Computed values

- hydroxylated bixbyite In₂O₃(111) [3.4 bridging OH nm⁻², 1.1 OH nm⁻² → F], reaction OH(surface) + HF(g) → F(surface) + H2O(g), 1.78 nm² cell: HSE06//r2SCAN+rVV10 (remark: not checked against measurements) cumulative average reaction energy up to this coverage, starting from zero -0.43 eV, ΔE_r averaged over the coverage interval starting at 0.6 nm⁻² and ending at this coverage -0.43 eV
- gas-phase electron-impact dissociative ionization e + Al(O)H → AlH⁺ + O + 2e: r2SCAN-D4//ωB97X-D3(BJ) (remark: not checked against measurements) 0 K thermochemical threshold energy 13.43 eV
- reaction Ru(PhEt)(chd)* → Ru(PhEt)* + chd* on Ru(10-15), PhEt: ethylbenzene, chd: 1,3-cyclohexadiene: harmonic transition-state theory on rev-vdW-DF2 (remark: this method missed its lab check on barriers) log10 of the reverse reaction rate per site in s⁻¹ at unit coverages and 300 °C 1.2, log10 of the reactive sticking coefficient at 300 °C 0.0
- Nb₄N₃ [I4/mmm, no. 139], Ru_Nb center, the lowest of the inequivalent sites: r2SCAN (remark: not checked against measurements) heat of solution of ruthenium (references: bulk Ru and bulk Nb) 2.36 eV
- aqueous cleavage of the Hf-N bond of Hf(NH2)3-NHHf(NH2)3 (a cluster model of a nitrogen-rich nitride of Hf) by H3PO4, 3 further explicit waters, etchant at 1 mol/L, a path on which the metal first binds the new group: r2SCAN-D4/SMD//B3LYP-D4 (remark: this method missed its lab check; another path, with a much lower barrier, may be taken instead; the metal has fewer neighbors than in many solids, so may react far more easily than its film; the metal may hold too few waters; ωB97M-V's barriers on metals are below measured ones; forms with a further bridge, which can be much lower, were left out) ΔG‡ at 25 °C (maximum rise in G from the reactants or any prior minimum) 74.8 kJ/mol, log10 of the pseudo-first-order Eyring rate constant per bond in s⁻¹ at 25 °C and 1 mol/L etchant -0.3
- cuprite Cu₂O, Vac_O-Vac_O, charge 0, atom: Cu with 1 O at 1.96 Å and 3 Cu at 2.45 to 2.46 Å, 1.5 Å from the defect: PBEsol ΔSCF on r2SCAN geometries (remark: such values missed their lab check, which had only other elements; less sure, as charge may have moved towards the hole) Cu 2p core-level shift relative to the perfect crystal -0.11 eV
- the reaction W(CH3NCH2)* → W* + CH3NCH2* on W(110): r2SCAN+rVV10//rev-vdW-DF2 (remark: this method puts whole depositions too far uphill) reaction energy with each species adsorbed separately -0.37 eV
- α-quartz SiO2 [P3221], N on O's site next to N on O's site, charge +1, spin 1/2, about C1 symmetry, nucleus: N with 1 N at 1.38 Å and 2 Si at 1.81 to 1.87 Å, part of the defect and with the most spin: r2SCAN on HSE06 geometries e²Qq/h (¹⁴N) 4.00 MHz, atomic spin population (Voronoi partitioning) 0.452 electrons
- TiN(100) (clean surface), reaction Ru(chd)(CO)3 → Ru(chd)(CO)2* + CO* (Ru(chd)(CO)3 = tricarbonyl(1,3-cyclohexadiene)ruthenium) at a full inhibitor layer of butanethiol (bound by BuSH → C4H9S* + ½ H2; 5.6 per nm²), less one molecule per cell,, 1.78 nm² cell, gas at 10 Pa: transition-state theory on rev-vdW-DF2//r2SCAN+rVV10 (remark: not checked against measurements; an upper limit; from a constrained structure, not a true saddle; the final products' energy is unknown; the inhibitors move aside, over an unknown barrier; the reference layer relaxed to a lower form; the true top may be higher; with estimated vibrations) log10 of the net rate per site in s⁻¹ at 150 °C, ignoring competing reactions -30.2, log10 of the net rate per site in s⁻¹ at 250 °C, ignoring competing reactions -24.9, log10 of the net rate per site in s⁻¹ at 350 °C, ignoring competing reactions -21.4
- H:Si₀.₅Ge₀.₅(100)-(2×1) with both atoms of every dimer singly H-terminated, surface Si atom (bonded to H, Si and Ge, and to Si of the adsorbate; 0.1 Å above the adsorbate-free surface's top heavy atom) beside reacted SiCl2 (inserted into a surface Ge-Si bond), coverage 0.82 per nm²: r2SCAN+rVV10 (remark: one random arrangement of the alloy; other products may be lower) d_Si-H 1.49 Å, Si–Si bond length 2.35 Å, d_Si-Ge 2.39 Å, bond length from surface Si to adsorbate Si 2.34 Å
- NiAl [Pm-3m, no. 221], free-standing 0.74 nm thick (111) film, 9 atomic layers, both faces Al-terminated, with 7.1 O atoms/nm² adsorbed in an ordered layer on the top face: RPBE on rescaled r2SCAN geometries DOS(E_F) normalised by the number of atoms in the conductor 0.342 states/(eV atom)
- reaction Mo(OH)* + H* → Mo* + H2O* on Mo/N-terminated β-Mo2N(001): harmonic transition-state theory on r2SCAN+rVV10//rev-vdW-DF2 (remark: the same calculation in rev-vdW-DF2 missed its lab check on barriers; the saddle is only one stage's, and another may be higher; a much lower path may exist; DFT didn't follow the whole path) log10 of the site-normalized forward rate constant in s⁻¹ at unit coverages, 200 °C -10.3, log10 of the site-normalized forward rate constant in s⁻¹ at unit coverages, 300 °C -6.4, log10 of the site-normalized forward rate constant in s⁻¹ at unit coverages, 400 °C -3.7, log10 of the reverse reaction rate per site in s⁻¹ at unit coverages and 300 °C 8.2
- testibiopalladite (PdSbTe), r2SCAN structure: r2SCAN+SOC v_F (Fermi-surface average) 5.46 ×10⁵ m/s
- MoCl₅(ads) on Si-terminated t-MoSi₂(112) with preadsorbed Si (16.9 nm⁻²), 1.24 nm² cell: rev-vdW-DF2 (remark: this method missed its lab check on clean surfaces; the surface itself rearranges; the layer rearranges into a lower form than its reference; the layer has a lower arrangement that the search missed) ΔE_ads (negative for stable adsorption) -3.11 eV
- gas-phase reaction Ti(MeCp)(NH2)3 → Ti(MeCp)(NH2)2 + NH2: r2SCAN-D4//PBE0-D3(BJ) (remark: not checked against measurements) bond-breaking enthalpy at 298 K 320.2 kJ/mol
- 6-atom Ni cluster on the bare AlN(10-10) surface, unreacted with the surface: r2SCAN+rVV10 (remark: this method missed its lab check; the program warned about an electronic state) energy of the heaped or upright form less the flat-lying form 0.09 eV